Simulation summary

Calculations on the (010) surface of NbW3 in Cmmm (6.7 Å film) with PET-MAD-S 1.6 (machine-learned potential) yield a surface energy of 3.20 J/m2. Calculations on the (111) surface of Ag in Fm-3m (7.2 Å film) with DFT-PBE yield a surface energy of 0.77 J/m2. In experiments on Ag (Fm-3m), the mean surface energy is 1.12 J/m² (polycrystal).